{"formula": "amorphous InGaZnO4", "case": "O atom (bonded to 1 In and 2 Zn; 3.42 Å from the defect) at an O vacancy (charge 0; the missing O was bonded to 1 In, 1 Ga and 2 Zn; nearest metals Ga at 1.5 Å, Zn at 1.7 Å, In at 2.3 Å, Zn at 2.6 Å and Zn at 3.3 Å)", "xc": "LAK on r²SCAN geometries", "remark": "such values missed their lab check; a learned potential made the glass", "¹⁷O QCC (C_Q) [MHz]": 5.45}